Calculated properties

When a full inhibitor layer of (dimethylamino)dimethyl(3,3,3-trifluoropropyl)silane (bound by SiMe2(C2H4CF3)(NMe2) → SiC7H15NF3* + ½ H2) on pristine TiN(100) (in-plane cell area 1.78 nm², areal density of 1.7 molecules/nm²) is calculated with r2SCAN+rVV10 (remark: this layer may not form), the Φ is 3.07 eV.